Calculations on a neutral missing Na atom in ordered Na0.5Li0.5Pt2 (F-43m) (relative to the pure elements, supercell of 24 atoms) with DFT (PBE) yield a formation energy of 2.27 eV. Calculations on a neutral Cu interstitial in hexagonal La2O3 (P-3m1) (under +2% of biaxial strain in the (0001) plane, 30-atom cell, O-rich) with SevenNet-0 (machine-learned potential) yield a formation energy of 3.31 eV. With r2SCAN meta-GGA, we obtain for a (11-20) film of CrNbC2 (about 7 Å thick (on the ordered crystal's own axes), with Zr for the outermost Cr) (remark: doubtful) a work function of 3.42 eV. With DFT (PBE), we obtain for Nb2O5 (Pbam) a density of 3.563 g/cm³, a mean distance to the nearest neighbour of 1.856 Å, a lattice constant a of 5.704 Å, a lattice constant b of 12.14 Å, a lattice constant c of 3.579 Å and a mean distance from Nb to its 5 nearest neighbours of 1.940 Å. In experiments on Nb2O5 (phase not stated), the density is 4.6 g/cm³ (given as specific gravity). With DFT (PBEsol), we obtain for the (11-20) surface of Ba2PCl (R-3m) (9.2 Å film) a surface energy of 0.60 J/m2. Calculations on a Cl atom occupying a S lattice site in sulvanite-type TaCu3S4 (1 out of 16) with SCAN yield a net spin moment of the cell of 1 μB and a largest spin moment on one atom of 0.445 μB. With DFT (PBEsol), we obtain for NiPdGeSi(010) (Pmc21) (17.7 Å thick layer) a density of states within about 0.2 eV of the Fermi level of 0.405 states/eV per atom. Calculations on ordered Cd0.5Hg0.5Se (Pmn21) with r2SCAN meta-GGA yield a formation energy of -0.50 eV/atom. Calculations on ordered AlSb0.75As0.25 (P-43m) with MACE-MPA-0 (machine-learned potential) yield a shear modulus (Hill average) of 26.69 GPa, a Young's modulus (Hill average) of 69.03 GPa, an elastic constant C11 of 79.96 GPa, an elastic constant C12 of 43.44 GPa, an elastic constant C44 of 34.43 GPa and a Poisson's ratio (Hill average) of 0.293. With r2SCAN meta-GGA, we obtain for V5S4(110) (I4/m) (6.3 Å thick layer) (remark: doubtful: it includes the strain energy of another functional's geometry) a surface energy of 1.02 J/m2. With HSE06 hybrid DFT, we obtain for AlGa4P4Sb (Cm) a calculated band gap of 1.31 eV. With DFT (PBE), we obtain for a film, in (111) orientation, of PtFe3 (approximately 9 Å thick, with Ni on the outermost Fe sites) a net magnetic moment of 1.45 μB/atom. With SCAN, we obtain for an In atom occupying a Mo lattice site in MoNb2CN2 (P-6m2) (1 out of 4) a density of states within about 0.4 eV of the Fermi level of 0.358 states/eV per atom. Calculations on BeTi (Imma) with DFT (PBE) yield a formation energy of -0.07 eV/atom. With DFT-LDA, we obtain for an ultrathin sheet of orthorhombic GeS (thickness of 2 layers) a mean electron effective mass of 2.21 m_e. With DFT (PBEsol), we obtain for Hg substituting for Si in Heusler Co2MnSi (Fm-3m) (1 in 8) a substitution energy of 3.00 eV.